Simulation summary

BaSn₇P₁₀ in P1
functional: DFT (r2SCAN)
remark: doubtful
hole effective mass (harmonic mean over directions): 0.743 mₑ

SnZnSSe in P6₃mc
functional: vdW-DF-C09
remark: doubtful
hole effective mass (harmonic mean over directions): 0.495 mₑ

C₁₀H₁₁NTe in P1̄, at 1 gigapascals
functional: rVV10
hole effective mass (harmonic mean over directions): 2.215 mₑ

CsNa₂TaSe₃O in Cm, at 1 gigapascals
functional: mTASK
hole effective mass (harmonic mean over directions): 1.433 mₑ

3R-Lu₂CCl₂
functional: TASK
remark: doubtful
hole effective mass (harmonic mean over directions): 1.123 mₑ

KF₅ in I4₁/amd
functional: DFT-PBEsol
hole effective mass (harmonic mean over directions): 0.760 mₑ

MgCd₃Se₂Te₂ in Cmm2
functional: TASK
hole effective mass (harmonic mean over directions): 0.396 mₑ
median energy of optical excitations: 6.316 eV

C₁₅H₁₅N₃O₂ in P1̄
functional: vdW-DF-C09
hole effective mass (harmonic mean over directions): 3.061 mₑ

C₂₂H₁₈N₄O₆S₂ in P2₁/c, [100] axis strained by +1.5%, remaining dimensions unchanged
functional: r²SCAN+D3(BJ)-ATM
hole effective mass (harmonic mean over directions): 4.315 mₑ
ΔE vs. the undeformed cell: 0.256 meV atom⁻¹
longitudinal stress in uniaxial tension (+) or compression (−): 0.512 GPa

CsBe₄As₃ in P4/mmm, uniaxial strain ∥ [001]: +3%
functional: DFT-PBEsol
hole effective mass (harmonic mean over directions): 0.248 mₑ
ΔE vs. the undeformed cell: 3.376 meV atom⁻¹
longitudinal stress in uniaxial tension (+) or compression (−): 1.978 GPa

Cu₂CdGeS₃Se in Cm
functional: PBEsol+D3(BJ)
remark: doubtful: the gap is so narrow that the bands may be inverted
hole effective mass (harmonic mean over directions): 0.242 mₑ

La₂TaN₃O in Immm
functional: BEEF-vdW
hole effective mass (harmonic mean over directions): 0.417 mₑ

KRb₃Li₄Te₄ in I4mm, under biaxial strain of -1.5% in the (001) plane
functional: HISS
remark: doubtful
hole effective mass (harmonic mean over directions): 0.766 mₑ

CsTaAs2O8 in C2/m, +1% biaxial strain in the (010) plane
functional: hybrid DFT (HSE06)
remark: doubtful
hole effective mass (harmonic mean over directions): 4.174 mₑ

Rb₂SrCaAsP in Pm, uniaxial strain ∥ [100]: +1.5%
functional: r²SCAN+D3(BJ)
hole effective mass (harmonic mean over directions): 1.174 mₑ

C₁₁H₂₀As₂O₃ in P1
functional: rVV10
remark: doubtful
hole effective mass (harmonic mean over directions): 3.837 mₑ